According to HSE06, rhenium at the germanium position (Re_Ge) in tetragonal GeSi3 [#115] (alloy with an ordered atomic arrangement) (remark: this method missed its lab check on levels) has a zero-phonon line energy E_ZPL for capture of an electron by the defect with charge 0 of 0.59 eV, a relaxation energy E_rel (electron capture, initial charge 0) of 0.05 eV, a peak emission energy Eem for electron capture at charge 0 (if radiative) of 0.53 eV and a PL FWHM (300 K, electron capture, initial charge 0) of 0.12 eV.

At the RPBE//r²SCAN+rVV10 level, the etch step (*O)SiF3 + CF2(g) → SiF3-CF2-*O (CF2 inserting into the Si-O back bond; once the site has reacted with 1 HF) on α-quartz SiO2(0001) with 9.7 geminal OH groups per nm² (surface area of 1.44 nm² per cell) (remark: not checked against measurements) shows an energy of adsorption before the reaction step (negative if bound) of -0.03 eV and a reaction energy referenced to the separated reactants of 0.16 eV.

At the ωB97X-D3(BJ) level, gaseous Co(acac)2⁻ (triplet, anion of: bis(acetylacetonato)cobalt) (remark: a ground state's spin is unsure) shows a Co partial atomic charge (Hirshfeld) of 0.09 e, a Hirshfeld charge on each acetylacetonato ligand of -0.54 e, a Hirshfeld spin population on the Co atom of 1.97 and a Hirshfeld spin population on each acetylacetonato ligand of 0.02.

According to RPBE//rev-vdW-DF2, the reaction Al(N(CH3)2)(EtCp)* → Al(EtCp)* + N(CH3)2* on Al/Ni-terminated NiAl(110) (remark: this method puts whole depositions too far uphill) has a reaction energy relative to isolated adsorbed species, without coadsorbate interactions of 0.18 eV.

At the r2SCAN level, an O atom (bonded to 2 In and 1 Ga; 3.68 Å from the defect) at interstitial H (charge -1; as a hydroxyl; nearest metals In at 2.5 Å, In at 2.7 Å, Ga at 2.8 Å, In at 2.8 Å and In at 2.9 Å) in a-InGaZnO (In:Ga:Zn = 2:2:1) (remark: such values missed their lab check; a learned potential made the glass; metals trap two of the electrons, and in HSE06 such forms are almost never as stable as charge +1) shows a ¹⁷O quadrupolar coupling constant C_Q of 5.13 MHz and a quadrupole asymmetry parameter η of 0.74.

At the CCSD(T)//ωB97X-D3(BJ) level, the gas-phase dissociative ionization e⁻ + CF3COMe → CF3 + CH3CO⁺ + 2 e⁻ (parent molecule: 1,1,1-trifluoroacetone) shows a thermodynamic energy threshold E_thr at 0 K of 10.56 eV.

According to r2SCAN, an O atom (bonded to 3 In and 1 Zn at 2.04 to 2.24 Å) in amorphous InGaZnO4 of low density (5.24 g/cm³) (defect-free, quenched sample 6) (remark: such values missed their lab check; a learned potential made the glass) has a ¹⁷O quadrupolar coupling constant C_Q of 2.04 MHz and a quadrupole asymmetry parameter η of 0.84.

According to optB88-vdW//r²SCAN+rVV10, the reaction Hf(OtBu)4 → C16H35HfO4* + H* (by C-H scission; Hf(OtBu)4 = tetrakis(tert-butoxo)hafnium) at a full inhibitor layer of butanethiol (bound by BuSH → C4H9* + S* + ½ H2; 2.7 per nm²) on clean W(110) (A = 1.48 nm² per cell) (remark: not checked against measurements; the inhibitors move aside, over an unknown barrier) has a ΔE_rxn (separated reactants → adsorbed products) of -0.51 eV.

At the DLPNO-CCSD(T)/CBS//B3LYP-D4 plus ωB97M-V/SMD solvation level, HF-induced Si–Si bond scission in the silicon model cluster SiH2(SiH3)–SiH3 in the aqueous phase (with 3 extra water molecules treated explicitly, 1 mol L⁻¹ etchant, direct pathway involving no adduct) (remark: this method missed its lab check) shows a Gibbs energy change ΔG for forming the prereaction complex from the separated reactants at 25 °C of 31.0 kJ/mol, a free energy of activation (ΔG‡) measured from the separate reactants for Si-Si bond rupture accompanied by Si-F bond formation and 3 hydrogen transfers at 25 °C of 117.9 kJ/mol and a Gibbs energy ΔG of the post-reactive complex relative to the reactants at infinite separation (25 °C) of -41.9 kJ/mol.

According to HISS + transition-state theory with a kT/h prefactor, an O vacancy near the interface of amorphous Al2O3 on amorphous SiO2 (0.6 Å into the amorphous Al2O3 from interface 1, total charge +2, reaction: H in the O vacancy + H on a nearby anion → the vacancy + H2) (remark: one path at one site in one model; the H2 is bound to the site; not checked against measurements) has a log10(kf/s⁻¹) with zero-point energy correction at 125 °C of -0.8, a log10(kf/s⁻¹) with zero-point energy correction at 400 °C of 5.0, a log10 kr (s⁻¹, ZPE-corrected, T = 125 °C) of 10.5 and a log10 kr (s⁻¹, ZPE-corrected, T = 400 °C) of 11.7.

According to rev-vdW-DF2, Mo(PF3) on tetragonal MoSi2(112) with Si termination (remark: this method missed its lab check) has a formation energy ΔEf with respect to solid molybdenum and gaseous HF, PH3 and H2 of -2.31 eV.

According to B2GP-PLYP-D3(BJ)//ωB97X-D3(BJ), the H-loss channel forming RuH2⁻ in DEA to gaseous RuH3 (remark: not checked against measurements) has a thermodynamic energy threshold E_thr at 0 K of 1.47 eV.

According to RPBE//r²SCAN+rVV10, the reaction O-H* + ZrCl4 → O-ZrCl3* + HCl (first ligand exchange) on Si(100)-(2×1), with one OH and one H on each dimer, and every OH on the same side of the row (1.18 nm² cell) (remark: not checked against measurements) has an energy change on reactant adsorption (adsorbed minus separated) of 0.20 eV, an overall reaction energy ΔE (isolated reactants → isolated products) of 0.15 eV, a reaction energy from isolated reactants to adsorbed products (before desorption) of 0.51 eV and an energy change on desorption of the product molecule (adsorbed → gas) of -0.36 eV.

At the ωB97M-V with measured sublimation enthalpies and rev-vdW-DF2's formation energy of the solid level, the reaction 2 Ni(Me-amd)2(g) + SiH2Cl2(g) → Ni2Si(s) + 3 HMe-amd(g) + CH3NCCH2(g) + HCN(g) + 2 HCl(g) (HMe-amd: N,N'-dimethylacetamidine, Me-amd: N,N'-dimethylacetamidinate) (remark: this method missed its lab check) shows a change in enthalpy on reaction, ΔH, at 298 K of 0.01 eV.

At the HISS level, a Si dangling bond (backed by three C) with added H near the interface of SiO2 on the polar faces of 4H-SiC (0.8 Å into the 4H-SiC from interface 1, the Si face, (0001), of 4H-SiC against SiO2) (remark: one site in one model; a lower structure may be missing; the same calculation in HSE06 missed its lab check) shows a binding energy of H relative to a free H atom (positive if bound), charge state 0 before and after binding of 3.71 eV, a hydrogen binding energy referenced to the isolated atom (εF = E_VBM of 4H-SiC, positive if favorable) of 1.71 eV, an energy cost of removing the bound H as a free atom with EF at mid-gap of 4H-SiC of 3.55 eV and a H removal energy referenced to the free atom at EF = Ev + Eg of 4H-SiC (positive if bound) of 3.57 eV.

At the HSE06 level, substitutional defect Mg_Si in an unsupported MoSi2N4 sheet one monolayer thick (remark: such sites, shapes and spins missed their lab check) shows a total spin moment, charge state -2 of 0.0 μB, a nearest-neighbour Mg–N distance in charge state -2 of 1.95 Å and a Bader (QTAIM) charge of the Mg atom, q = -2 of 1.69 e.